Calculated properties

1. clean (100) surface of TiN, inhibitor layer of benzotriazole (bound by benzotriazole → C6H4N3* + ½ H2), supercell area 1.78 nm², surface density 0.6 molecules per nm²: r2SCAN+rVV10 (remark: its electronic state is in doubt) mean d(N-Ti) of the bonds to the surface 2.21 angstrom, Bader charge of the largest adsorbed moiety of a molecule, averaged over the molecules -0.80 e, dipole moment change per cell with respect to the uninhibited surface (positive end outward = positive) -0.46 e Å